Calculated properties

formula	space group	method	result
PdNiCsF₆	C2	r2SCAN+U shifted to the HSE06 gap	static index of refraction (electronic only) 1.56; optical dielectric constant 2.43; n(589 nm) 1.59; static electronic birefringence 0.072; double refraction for 589 nm light 0.084; Abbe number (νd) 20
Ag6AuIn2	C2/m	DFT-r2SCAN	C_abs/V of a small sphere in water (400–700 nm) 19 μm²/μm³; C_abs/V of a small sphere in water (700–1350 nm) 1.8 μm²/μm³